Simulation summary

1. Os2B3 (P63/mmc), (10-10) surface: the study of adsorption in HSE06+D4 (starting from r2SCAN's structures) H* adsorption energy ΔE$_{ads}$ (hybrid DFT, HSE06+D4) -0.88 eV, CO adsorption energy (HSE06+D4) -2.73 eV, ΔΔE_ads(H − CO) with the D4-corrected HSE06 hybrid functional 1.85 eV
2. HfZr3 (P63/mmc), (20-21) surface: the study of adsorption in HSE06+D4 (starting from r2SCAN's structures) H* adsorption energy ΔE$_{ads}$ (hybrid DFT, HSE06+D4) -1.28 eV
3. Cu3TaTe4 (P-43m), (100) surface: the study of adsorption in HSE06+D4 (starting from r2SCAN's structures) (remark: at this coverage) H* adsorption energy ΔE$_{ads}$ (hybrid DFT, HSE06+D4) 0.93 eV
4. rhombohedral Pt$_3$Cu$_2$(0001) slab (R$\bar{3}$m, rhombohedral): the study of adsorption in HSE06+D4 (starting from r2SCAN's structures) H* adsorption energy ΔE$_{ads}$ (hybrid DFT, HSE06+D4) -0.49 eV, CO adsorption energy (HSE06+D4) -1.50 eV, ΔΔE_ads(H − CO) with the D4-corrected HSE06 hybrid functional 1.02 eV
5. orthorhombic Tb$_3$PSe$_2$(010) slab (Immm, orthorhombic): the study of adsorption in HSE06+D4 (starting from r2SCAN's structures) H* adsorption energy ΔE$_{ads}$ (hybrid DFT, HSE06+D4) 0.20 eV
6. CaCu5-type LaCu$_5$(0001) slab: the study of adsorption in HSE06+D4 (starting from r2SCAN's structures) H* adsorption energy ΔE$_{ads}$ (hybrid DFT, HSE06+D4) -0.829 eV
7. rhombohedral ScInTe$_3$(11$\bar{2}$0) slab (R3m, rhombohedral), slab: large: the study of adsorption in HSE06+D4 (starting from r2SCAN's structures) (remark: at this coverage) H* adsorption energy ΔE$_{ads}$ (hybrid DFT, HSE06+D4) 0.56 eV
8. orthorhombic Mg$_2$ZnO$_3$(110) slab (Cmc2$_1$, orthorhombic): the study of adsorption in HSE06+D4 (starting from r2SCAN's structures) (remark: at this coverage) H* adsorption energy ΔE$_{ads}$ (hybrid DFT, HSE06+D4) 0.765 eV
9. orthorhombic ordered Mg$_{0.75}$Hg$_{0.25}$O(010) slab (Pmn2$_1$, orthorhombic): the study of adsorption in HSE06+D4 (starting from r2SCAN's structures) H* adsorption energy ΔE$_{ads}$ (hybrid DFT, HSE06+D4) -1.024 eV
10. chalcopyrite CuAlS2 (I-42d), (110) surface: the study of adsorption in HSE06+D4 (starting from r2SCAN's structures) H* adsorption energy ΔE$_{ads}$ (hybrid DFT, HSE06+D4) 0.86 eV
11. tetragonal PdCu$_4$(122) slab (P4$_2$/m, tetragonal): the study of adsorption in HSE06+D4 (starting from r2SCAN's structures) H* adsorption energy ΔE$_{ads}$ (hybrid DFT, HSE06+D4) -0.45 eV, CO adsorption energy (HSE06+D4) -1.40 eV, ΔΔE_ads(H − CO) with the D4-corrected HSE06 hybrid functional 0.96 eV
12. orthorhombic Ti$_4$In$_2$C(010) slab (Pnnm, orthorhombic): the study of adsorption in HSE06+D4 (starting from r2SCAN's structures) H* adsorption energy ΔE$_{ads}$ (hybrid DFT, HSE06+D4) -0.92 eV
13. rhombohedral CuGePSe(0001) slab (R3m, rhombohedral): the study of adsorption in HSE06+D4 (starting from r2SCAN's structures) H* adsorption energy ΔE$_{ads}$ (hybrid DFT, HSE06+D4) -0.47 eV
14. monoclinic TiNb$_2$C$_2$(10$\bar{1}$) slab (C2/c, monoclinic): the study of adsorption in HSE06+D4 (starting from r2SCAN's structures) H* adsorption energy ΔE$_{ads}$ (hybrid DFT, HSE06+D4) -1.07 eV, Cl* adsorption energy ΔE$_{ads}$ (hybrid DFT, HSE06+D4) -2.84 eV, ΔE_H* − ΔE_Cl* at the HSE06-D4 level 1.77 eV
15. Er2MgSe4 (Fd-3m), (310) surface: the study of adsorption in HSE06+D4 (starting from r2SCAN+rVV10's structures) (remark: at this coverage) H* adsorption energy ΔE$_{ads}$ (hybrid DFT, HSE06+D4) 1.28 eV
16. monoclinic K$_3$Zn$_2$O$_4$(100) slab (C2/c, monoclinic): the study of adsorption in HSE06+D4 (starting from r2SCAN's structures) H* adsorption energy ΔE$_{ads}$ (hybrid DFT, HSE06+D4) -2.57 eV